Calculated properties

According to r2SCAN, Al<sub>4</sub>CdP<sub>4</sub>S (R3m) has an electronic permittivity by r2SCAN of 6.96.
At the r2SCAN level, tetragonal Rb3TbF6 (I4/mmm) shows an electronic permittivity by r2SCAN of 1.88.
At the r2SCAN level, Mg<sub>2</sub>CdAs<sub>2</sub> (magnesium cadmium arsenide) (Fdd2) shows an electronic permittivity by r2SCAN of 9.80.
According to r2SCAN, AgTaI6 (R-3) has an electronic permittivity by r2SCAN of 9.33.
According to r2SCAN, MgBe<sub>3</sub>Se<sub>4</sub> (magnesium beryllium selenide) (I-42m) has an electronic permittivity by r2SCAN of 5.25.
According to r2SCAN, Zr<sub>3</sub>SnO<sub>8</sub> (zirconium tin oxide) (I-42m) has an electronic permittivity by r2SCAN of 4.94.
At the r2SCAN level, CsVO<sub>3</sub> (cesium vanadium oxide) (Pbcm) shows an electronic permittivity by r2SCAN of 3.08.
At the r2SCAN level, Cs2In2O3 (P213) shows an electronic permittivity by r2SCAN of 4.39.